formula  symmetry  case  functional  result
Mg-Ta-Pt-Au compound MgTaPtAu  P4/mmm  superlattice with 2/2 periodicity  OFR2  E_form -0.5 eV per atom
FeNiZn4Ag2  P4/mmm  -  DFT (PBEsol)  E_form 0.0 eV per atom
Ca2Co2SnSi  P4mm  1 + 1 superlattice  HSEsol  calculated bandgap 0.0 eV
Ag-Hf-Zr-Pd compound AgHfZrPd  P4mm  -  r2SCAN meta-GGA  mean atomic volume 19 A^3/atom